DFT results

Within r2SCAN+rVV10//rev-vdW-DF2, the decomposition of surface-bound CH₃C(C)C(C)CH₃ to surface-bound CH₃C(C)C(C)CH₂ and hydrogen adatom on Ru(101̄1) (remark: the same calculation in rev-vdW-DF2 missed its lab check) is found to have an activation barrier from the adsorbed reactant of 0.86 eV.

Within optB88-vdW//rev-vdW-DF2, the decomposition of surface-bound CO₂ to surface-bound CO and oxygen adatom on Mo(321) (remark: the same calculation in rev-vdW-DF2 missed its lab check) is found to have an activation barrier from the adsorbed reactant of 0.41 eV and an energy of the transition state relative to the gas-phase reactant of -1.64 eV.